Calculated properties

MgCdNF (space group P3m1, #156) by DFT-PBE -> formation energy -1.05 eV per atom